Calculated properties

trigonal PbGa4Te7 (P-3m1), under biaxial strain of -4.5% in the (0001) plane / PBE+D3(BJ) / theoretical band-gap energy: 0.00 eV
monoclinic PtPdTi2Ge4 (Pm), in the PtPdNi2Ge4 lattice / PBE / theoretical band-gap energy: 0.00 eV
monoclinic InAl3N4 (Cm), +1% [001] uniaxial strain / HSE06@PBE / theoretical band-gap energy: 3.43 eV
orthorhombic InGaAl2Sb4 (Pmm2), under an applied pressure of 2 GPa / PBE / theoretical band-gap energy: 0.48 eV
cubic Na3TlF6 (Fm-3m) / AM05 / theoretical band-gap energy: 3.53 eV
CdMg3S2Se2 (P3m1) / HSE06@PBE / theoretical band-gap energy: 2.64 eV
orthorhombic Sb2O3 (Pccn) / PBE0 / theoretical band-gap energy: 3.67 eV; vs measured: optical gap 3.3 eV (orthorhombic)
monoclinic Bi2RuFeO6 (C2/m), under an applied pressure of 4.5 GPa / HSE03 / theoretical band-gap energy: 0.00 eV
Sn2Si3C5 (R3m), on the lattice of Ge2Si3C5 / PBEsol / theoretical band-gap energy: 0.00 eV
CsO (F-43m), at 1 GPa / PBE / theoretical band-gap energy: 0.00 eV
LaOs4P12 (Im-3), on the lattice of LaOs4As12 / AM05 / theoretical band-gap energy: 0.00 eV; vs measured: unstrained LaOs4P12 (filled skutterudite, Im-3): band gap 0 eV (a metal, no gap)
hexagonal CrNbS4 (P-6m2), under biaxial strain of -1.2% in the (0001) plane / PBE (remark: doubtful) / theoretical band-gap energy: 0.00 eV
high-temperature clinoenstatite (MgSiO3) (C2/c), under biaxial strain of +1.5% in the (001) plane / PBE0 / theoretical band-gap energy: 7.28 eV; vs measured: unstrained MgSiO3 (enstatite, Pbca): band gap 8.8 eV (300 K, normal-incidence specular reflectance)
orthorhombic PtCuSn2 (Pnnm), under biaxial strain of -1.5% in the (001) plane / PBE / theoretical band-gap energy: 0.00 eV
tetragonal Pb2SnTiO6 (P4mm), -1.2% [110] uniaxial strain / PBEsol / theoretical band-gap energy: 1.96 eV
K2NaAsCl6 (Fm-3m), at 1 GPa / r²SCAN / theoretical band-gap energy: 3.40 eV